Crystal	Space group	System	Method	Remark	Result
V<sub>2</sub>CrN	P6<sub>3</sub>/mmc, hexagonal	-	optPBE-vdW	-	electronic density of states near the Fermi level (within about 0.2 eV) 1.098 states/eV per atom
CaCu3PdZn2	Fmm2	-1.6% biaxial strain in the (001) plane	DFT-r2SCAN	doubtful	electronic density of states near the Fermi level (within about 0.2 eV) 0.319 states/eV per atom
Hf<sub>2</sub>Ge	I4/mcm, tetragonal	-0.8% isotropic strain within the (110) plane	DFT-HSE06	-	electronic density of states near the Fermi level (within about 0.2 eV) 0.335 states/eV per atom; ΔE vs. the undeformed cell 2.087 meV/atom; mean biaxial stress (tension positive) -2.372 GPa
Rh<sub>8</sub>Ge	I4/mmm, tetragonal	-	r²SCAN+rVV10	-	electronic density of states near the Fermi level (within about 0.2 eV) 1.413 states/eV per atom